Within r2SCAN meta-GGA, the (110) chalcopyrite copper gallium diselenide surface in I-42d, #122 (7.9 Å thick film) is found to have an electron affinity (EA) of 3.9 eV. In the lab, CuGaSe2 (I-42d) shows an electron affinity of 4 eV.

Within r2SCAN meta-GGA, the (100) surface of InAl4N5 in I-4 (3.5 Å film) is found to have an electron affinity (EA) of 5.2 eV.

the (100) tetragonal Mg2SnSiAs4 surface in I-4, #82 (9.0 Å thick film) was studied in HISS, where its electron affinity (EA) equals 3.6 eV.

The (11-20) surface of Hf2PtNiSi2 in R3m (8.3 Å film) was studied in r2SCAN meta-GGA, where its electron affinity (EA) equals 3.9 eV.

Within PBEsol+D3(BJ), a freestanding sheet of rhombohedral SbInSeTe2 in R3m, #160 (1 monolayer) (remark: doubtful) is found to have an electron affinity (EA) of 4.1 eV.

A selenium dopant on an arsenic site (SeAs) in a sheet of AsP3 (1 in every 12 substituted) was studied in HSE06 hybrid DFT (remark: doubtful), where its electron affinity (EA) equals 4.3 eV.

Within r2SCAN meta-GGA, the (010) surface of Tl5Cl3Br2 in C2/m (6.6 Å film) is found to have an electron affinity (EA) of 2.6 eV.

the (100) orthorhombic ordered Cd0.8Zn0.2S surface in Imm2, #44 (8.1 Å thick film) was studied in HSE06 hybrid DFT, where its electron affinity (EA) equals 3.8 eV.

Within rVV10, a freestanding sheet of rhombohedral PbAt2 in R-3m, #166 (2-layer slab) is found to have an electron affinity (EA) of 4.2 eV.

Within HISS, the (100) orthorhombic Ag2GeS2Te surface in Imm2, #44 (8.3 Å thick film) is found to have an electron affinity (EA) of 4.1 eV.

the (010) Rh2O3(II)-type gallium oxide surface (5.0 Å thick film) was studied in HSEsol, where its electron affinity (EA) equals 4.8 eV. Experimentally, Ga2O3 (C2/m) has an electron affinity of 4 eV (approximate).